Computed values

Task: estimate the WC result for MgAg2TeSe4 [P2/m].
Answer: density of states within about 0.4 eV of the Fermi energy 0.327 states/eV per atom

Q: What does HSEsol give for tetragonal intermetallic MgPt2Ni [P4/mmm] (spin-unpolarized)?
A: The density of states within about 0.4 eV of the Fermi energy is 0.697 states/eV per atom.

Q: What does r2SCAN give for monoclinic CrTi2HfC2N2 [Cm] (42% unlike-species pairs, Cm ordering)?
A: The density of states within about 0.4 eV of the Fermi energy is 0.208 states/eV per atom, the spin polarisation of the electronic states near the Fermi level is -30.54 %, the largest local spin magnetic moment μ_spin is 2.622 μ_B and the ΔE relative to the Cm ordered structure (29% unlike pairs) is -14.69 meV/atom.

Task: estimate the HSE12s result for cubic TaS2 (tantalum disulfide) [Pa-3].
Answer: density of states within about 0.4 eV of the Fermi energy 0.635 states/eV per atom

Task: estimate the HSE06 result for monoclinic Ca2SiTe4 [P2/m].
Answer: density of states within about 0.4 eV of the Fermi energy 0.291 states/eV per atom

Task: estimate the LDA result for trigonal Sn3Mo2SSe9 [P3m1].
Answer: density of states within about 0.4 eV of the Fermi energy 0.392 states/eV per atom

Task: estimate the r2SCAN+rVV10 result for AlB5N3Sb3 [Amm2] (remark: doubtful).
Answer: density of states within about 0.4 eV of the Fermi energy 0.226 states/eV per atom

Task: estimate the r2SCAN result for cubic yttrium molybdenum copper oxide (YMo4Cu3O12) [Im-3].
Answer: density of states within about 0.4 eV of the Fermi energy 0.514 states/eV per atom, Voigt–Reuss–Hill shear modulus 71.83 GPa, VRH Young's modulus 194.9 GPa, elastic stiffness c11 414.3 GPa, elastic stiffness c12 132.8 GPa and elastic stiffness c44 44.16 GPa

Task: estimate the PBEsol result for orthorhombic Ag2ScAsSe4 [Imma].
Answer: density of states within about 0.4 eV of the Fermi energy 0.095 states/eV per atom

Q: What does BEEF-vdW give for tetragonal intermetallic MnFe9CoPt [P4mm]?
A: The density of states within about 0.4 eV of the Fermi energy is 0.884 states/eV per atom, the spin polarisation of the electronic states near the Fermi level is -13.07 % and the largest local spin magnetic moment μ_spin is 2.827 μ_B.

Q: What does BEEF-vdW give for tetragonal intermetallic Mo4Ru2NiAl9 [P4mm] (constrained to the Ti4Ru2NiAl9 lattice)?
A: The density of states within about 0.4 eV of the Fermi energy is 0.918 states/eV per atom.

Task: estimate the LDA result for cubic intermetallic LuGa3 [Pm-3m].
Answer: density of states within about 0.4 eV of the Fermi energy 0.360 states/eV per atom

Task: estimate the PBEsol result for hexagonal intermetallic CeFe2Mg3 [P6/mmm] (remark: doubtful).
Answer: density of states within about 0.4 eV of the Fermi energy 2.032 states/eV per atom and largest local spin magnetic moment μ_spin 2.445 μ_B

Task: estimate the HISS+SOC result for hexagonal intermetallic ScNi3Ga2 [P63/mmc] (-2% [0001] uniaxial strain).
Answer: density of states within about 0.4 eV of the Fermi energy 0.306 states/eV per atom

Q: What does LDA+SOC give for Na3NiO2 [P42/mnm]?
A: The density of states within about 0.4 eV of the Fermi energy is 0.481 states/eV per atom, the largest local spin magnetic moment μ_spin is 0.753 μ_B and the maximum absolute m_orb over all atomic sites is 0.100 μ_B.

Q: What does HSE06 give for trigonal intermetallic Ni2Cu4Al9 [P-3m1] (under 20 GPa)?
A: The density of states within about 0.4 eV of the Fermi energy is 0.159 states/eV per atom.

Task: estimate the N12 result for tetragonal intermetallic FePdCu2 [I-4m2] (uud spin arrangement).
Answer: density of states within about 0.4 eV of the Fermi energy 0.894 states/eV per atom, spin polarisation of the electronic states near the Fermi level -22.43 %, largest local spin magnetic moment μ_spin 2.770 μ_B and relative energy ΔE (FM start = 0) 56.45 meV per Fe atom

Q: What does LAK give for Ba3FeSn2O9 [P-3m1] (+1.6% uniaxial strain along [11-20])?
A: The density of states within about 0.4 eV of the Fermi energy is 0.153 states/eV per atom, the spin polarisation of the electronic states near the Fermi level is 53.80 % and the largest local spin magnetic moment μ_spin is 3.637 μ_B.

Q: What does mBEEF give for monoclinic nickel copper tin antimonide (Ni2Cu4SnSb7) [Pm]?
A: The density of states within about 0.4 eV of the Fermi energy is 0.415 states/eV per atom.

Task: estimate the PBEsol result for hexagonal manganese selenide (Mn3Se4) [P63/m] (moments aligned ferromagnetically).
Answer: density of states within about 0.4 eV of the Fermi energy 0.716 states/eV per atom, spin polarisation of the electronic states near the Fermi level -10.15 % and largest local spin magnetic moment μ_spin 2.814 μ_B

Q: What does r2SCAN give for orthorhombic TiRuSb2O8 [Amm2]?
A: The density of states within about 0.4 eV of the Fermi energy is 0.397 states/eV per atom.

Task: estimate the r2SCAN-L result for tetragonal Ca4Fe4P4CN3 [I4mm].
Answer: density of states within about 0.4 eV of the Fermi energy 0.442 states/eV per atom

Task: estimate the r2SCAN+rVV10 result for orthorhombic intermetallic Cu5Al6 [Immm].
Answer: density of states within about 0.4 eV of the Fermi energy 0.238 states/eV per atom

Task: estimate the r2SCAN result for MoFeB2 [Pnma].
Answer: density of states within about 0.4 eV of the Fermi energy 0.506 states/eV per atom

Q: What does PBEsol give for orthorhombic intermetallic CaCoIn [Pnma] (constrained to the CaRhIn lattice)?
A: The density of states within about 0.4 eV of the Fermi energy is 1.146 states/eV per atom, the spin polarisation of the electronic states near the Fermi level is -7.57 % and the largest local spin magnetic moment μ_spin is 0.089 μ_B.

Q: What does HLE17 give for tetragonal intermetallic RuRh2In3 [I4/mmm] (67% unlike-species pairs, I4/mmm ordering) (remark: doubtful: the average over energy may be far from the value at the Fermi level itself, and can even change the other way)?
A: The density of states within about 0.4 eV of the Fermi energy is 0.327 states/eV per atom.

Q: What does LDA give for monoclinic cobalt nickel aluminum silicide (CoNiAlSi2) [Cm]?
A: The density of states within about 0.4 eV of the Fermi energy is 0.243 states/eV per atom.

Q: What does r2SCAN give for cubic magnesium titanium oxide (MgTi2O4) [Fd-3m] (-2.4% [111] uniaxial strain)?
A: The density of states within about 0.4 eV of the Fermi energy is 0.582 states/eV per atom, the ΔE vs. the undeformed cell is 3.665 meV/atom and the applied uniaxial stress (σ > 0 for tension) is -4.328 GPa.

Q: What does rVV10 give for orthorhombic C10H6As4O4 [Fmmm] (biaxially strained by +2.4% in the (001) plane)?
A: The density of states within about 0.4 eV of the Fermi energy is 0.067 states/eV per atom, the ΔE vs. the undeformed cell is 0.587 meV/atom and the half-trace of the in-plane stress tensor (compression negative) is 0.242 GPa.

Q: What does PBEsol give for monoclinic intermetallic Ta8Nb2Pd [C2/m] (-0.8% [010] uniaxial strain)?
A: The density of states within about 0.4 eV of the Fermi energy is 0.947 states/eV per atom, the ΔE vs. the undeformed cell is 0.660 meV/atom and the applied uniaxial stress (σ > 0 for tension) is -1.413 GPa.

Q: What does r2SCAN give for CuAu-I-type MnNi?
A: The density of states within about 0.4 eV of the Fermi energy is 0.646 states/eV per atom and the largest local spin magnetic moment μ_spin is 3.728 μ_B.

Task: estimate the r2SCAN+rVV10 result for orthorhombic intermetallic V6WPd [Cmmm].
Answer: density of states within about 0.4 eV of the Fermi energy 0.843 states/eV per atom and total energy with respect to the I4/mmm-ordered phase -28.41 meV/atom